Im-3m Cr(110) on I-42d AgGaSe2(101) by r2SCAN+rVV10 -> shortest interatomic distance across the interface 2.41 Å, interface dipole potential -0.603 eV
δ-NbN(100)/AlGaAs$_2$(112) [zincblende (110)] by r2SCAN+rVV10 -> shortest interatomic distance across the interface 2.68 Å, interface dipole potential -1.78 eV
Cu$_3$TaS$_4$(100)/Cu$_3$NbSe$_4$(100) by r2SCAN+rVV10 -> shortest interatomic distance across the interface 2.37 Å
Mg$_3$NF$_3$(100)/Ge(100) by r2SCAN+rVV10 -> shortest interatomic distance across the interface 2.26 Å, interface dipole potential -2.65 eV
TaC(100)/Si(100) by r2SCAN+rVV10 -> shortest interatomic distance across the interface 1.88 Å, interface dipole potential -1.30 eV
hexagonal C(0001)/Ag$_3$PS$_4$(010) by r2SCAN+rVV10 -> shortest interatomic distance across the interface 3.25 Å, interface dipole potential -0.301 eV
Al(111)/Mg$_4$Ta$_2$O$_9$(0001) by r2SCAN+rVV10 -> shortest interatomic distance across the interface 1.82 Å, interface dipole potential 0.729 eV
NiB(010)/K$_3$Sb(10$\bar{1}$1) by r2SCAN+rVV10 -> shortest interatomic distance across the interface 2.43 Å, interface dipole potential 3.53 eV
bcc W(110)/cubic ZnS(110) by r2SCAN+rVV10 -> shortest interatomic distance across the interface 2.43 Å, interface dipole potential 1.01 eV
YPt$_3$(111)/Bi$_2$Te$_3$(0001) by r2SCAN+rVV10 -> shortest interatomic distance across the interface 2.53 Å, interface dipole potential -0.291 eV
Pm-3m HoHg(100) on Fm-3m KBr(100) by r2SCAN+rVV10 -> shortest interatomic distance across the interface 3.04 Å, interface dipole potential 2.04 eV
LaMg(100)/AgInS$_2$(101), lattice match 4 by r2SCAN+rVV10 -> shortest interatomic distance across the interface 2.52 Å, interface dipole potential -2.15 eV
tetragonal MoO$_2$(100)/Mg$_2$NF(100) by r2SCAN+rVV10 -> shortest interatomic distance across the interface 1.74 Å, interface dipole potential 2.65 eV
Ti(0001)/Lu$_2$SiO$_5$(11$\bar{1}$), lattice match 2 by r2SCAN+rVV10 -> shortest interatomic distance across the interface 1.95 Å, interface dipole potential 2.88 eV
LaH$_2$(110)/PbZrO$_3$(001) by r2SCAN+rVV10 -> shortest interatomic distance across the interface 2.26 Å, interface dipole potential -1.14 eV
CoSi$_2$(111)/WSe$_2$(0001) by r2SCAN+rVV10 -> shortest interatomic distance across the interface 3.29 Å, interface dipole potential 0.347 eV
monoclinic MoO$_2$(10$\bar{1}$)/ZnTe(110) by r2SCAN+rVV10 -> shortest interatomic distance across the interface 1.93 Å, interface dipole potential -0.143 eV
Zn(0001)/La$_2$Si$_2$O$_7$(001) by r2SCAN+rVV10 -> shortest interatomic distance across the interface 2.10 Å, interface dipole potential 1.07 eV
AlTi$_4$N$_3$(0001)/ferroelectric orthorhombic ZrO$_2$(100), lattice match 4 by r2SCAN+rVV10 -> shortest interatomic distance across the interface 1.99 Å, interface dipole potential 0.961 eV